First-principles data

We ran r2SCAN meta-GGA on ordered Mg$_{0.5}$Hg$_{0.5}$S (#12) (remark: without LO-TO splitting) and found that its highest Γ-point phonon frequency is 359 cm⁻¹.
We ran r2SCAN meta-GGA on MgSbSe$_{2}$Br (#12) (remark: without LO-TO splitting) and found that its highest Γ-point phonon frequency is 276 cm⁻¹.
We ran DFT (PBEsol) on SrTe (#221) (cell parameters taken from BaTe) (remark: without LO-TO splitting) and found that its highest Γ-point phonon frequency is 47 cm⁻¹.
We ran DFT (PBEsol) on NbNi$_{4}$Ga (#12) ((010)-plane biaxial strain: -1%) (remark: without LO-TO splitting) and found that its highest Γ-point phonon frequency is 313 cm⁻¹.